Computed values

According to SevenNet-l3i5 (machine-learned potential), the point defect Pb_In in AlAs4Ga2In in P-42m (sublattice concentration 1/4) has a substitution energy of 0.84 eV.
According to AM05, LaYAl2 in Fm-3m has a density of states within about 0.4 eV of the Fermi level of 0.468 states/eV per atom.
According to r²SCAN, Co2ZnZr3 in P4/mmm has a density of states within about 0.4 eV of the Fermi level of 0.901 states/eV per atom.
At the HSE06 level, a neutral In-on-Sc antisite (site 3 of 5) in Sc5In2GaN8 in Cm (32-atom cell) shows a theoretical widest gap near the Fermi level of 2.637 eV and a theoretical gap between filled and empty levels of 2.637 eV.
According to vdW-DF2, InNSr in P4/nmm (remark: doubtful: it includes the strain energy of another functional's geometry) has an energy of formation of -0.69 eV/atom.
At the PBEsol level, the point defect Hg_Zn in AuNi2Zn in P4/mmm (sublattice concentration 1/8) shows a density of states within about 0.4 eV of the Fermi level of 1.030 states/eV per atom, a spin polarisation near the Fermi level of -24.08 %, a net spin moment of the cell of 3.638 μB and a largest spin moment on one atom of 0.254 μB.
At the r2SCAN+SOC level, a (110)-oriented surface of HfIrMoZr in F-43m (6.9 Å thick) (remark: doubtful: it includes the strain energy of another functional's geometry) shows a surface energy of 2.46 J/m2.
At the r2SCAN+rVV10 level, the point defect Mo_Zn in kesterite copper zinc tin sulphide (sublattice concentration 1/4) (remark: doubtful: a missing or small moment may come from starting with too little spin, or none) shows a theoretical widest gap near the Fermi level of 0.206 eV and a theoretical gap between filled and empty levels of 0.000 eV.
According to r2SCAN+D3(BJ)-ATM, a (100)-oriented surface of imiterite (Ag2HgS2) in P21/c (11.6 Å thick) has a surface energy of 0.63 J/m2.
According to HSE06, the (001) surface of Rb2CuCl2Br2 in Cmce (3.6 Å film) has a largest spin moment on one atom of 0.574 μB.
According to SCAN, Ge5Si in P31m has an energy of formation of 0.03 eV/atom.
At the HSE06 level, the point defect Sn_Al (8-fold site) in Al2Cu4ScZn in P4/mmm (sublattice concentration 1/8) (remark: doubtful: it relaxed to a cell whose proportions differ from the given one's by over 8%) shows a density of states within about 0.4 eV of the Fermi level of 0.259 states/eV per atom.
According to rVV10, an atomically thin sheet of HfPtSe6Zr in Cm (number of layers: 2) has an ionization energy of 5.52 eV.
According to MS-B86bl, a (001)-oriented surface of PtSi2Zr in Cmcm (9.8 Å thick) has a work function of 4.30 eV.
At the HSE06 level, AlF6Fr2Tl in Fm-3m shows an energy of formation of -3.02 eV/atom.
At the BEEF-vdW level, MoNi2W in P4/mmm shows a density of states within about 0.4 eV of the Fermi level of 0.965 states/eV per atom.
According to PBEsol, a (110)-oriented surface of AgHfPd2 in P4/mmm (9.6 Å thick) has a surface energy of 1.53 J/m2.
At the r²SCAN level, a sheet of 4Hb-TaS2 in P63/mmc (1 layer) shows a density of states within about 0.2 eV of the Fermi level of 0.511 states/eV per atom.
At the r²SCAN level, B4CdMg in Pmmm shows a theoretical band gap of 0.00 eV.
According to PET-MAD-S 1.6 (machine-learned potential), a (110)-oriented surface of AuIn4Ti5 in P4/mmm (8.3 Å thick) has a surface energy of 1.40 J/m2.
At the MACE-MPA-0 (machine-learned potential) level, a (100)-oriented surface of CaGa2GePd in I4mm (6.2 Å thick) shows a surface energy of 0.77 J/m2.
According to r²SCAN, CoGePt in P3m1 (remark: doubtful: it relaxed to a cell whose proportions differ from the given one's by over 8%) has a lowest optical phonon at the zone centre (negative if imaginary) of 80.19 cm⁻¹.
According to LDA, a (11-20)-oriented surface of 4H-metallic silver in P63/mmc (4.3 Å thick) (remark: doubtful) has a density of states within about 0.2 eV of the Fermi level of 0.474 states/eV per atom.
According to PET-OMat-S (machine-learned potential), Al5NiRh2Ru2 in P4mm has a lowest optical phonon at the zone centre (negative if imaginary) of 78.17 cm⁻¹.
At the r2SCAN+D3(BJ) level, Ga2SeTe in C2/m (remark: doubtful) shows a mean electron mass of 0.31 m_e.
At the PBEsol level, Mn5Co in P-62m shows a lowest optical phonon at the zone centre (negative if imaginary) of 187.9 cm⁻¹.
According to HSE06+D3(BJ), the point defect As_S (site 4 of 4) in S8TaW3 in Imm2 (sublattice concentration 1/16) (remark: doubtful: it includes the strain energy of another functional's geometry) has a substitution energy of 2.47 eV.
According to r²SCAN, PtS2 in Fd-3m has a lattice constant a of 10.00 Å, a density of 6.887 g/cm³, a mean distance to the nearest neighbour of 2.391 Å and a shortest distance between two atoms of 2.391 Å. Measurements on PtS2 (P-3m1) find a density of 7.66 g/cm³ (298 K).
According to TM, the point defect Cr_W in C14 Be2W in P63/mmc (sublattice concentration 1/12) has a density of states within about 0.4 eV of the Fermi level of 0.248 states/eV per atom.
At the MACE-MPA-0 (machine-learned potential) level, a (110)-oriented surface of Ag2RhSr4 in C2/m (13.2 Å thick) shows a surface energy of 0.50 J/m2.
At the r²SCAN level, Ir7Rh3 in C2/m shows a volume of 14.0 Å³/atom.
At the HSE06 level, the point defect Fe_Mn in dimanganese boride in I4/mcm (sublattice concentration 1/16) (remark: doubtful: it includes the strain energy of another functional's geometry) shows a substitution energy of -10.72 eV.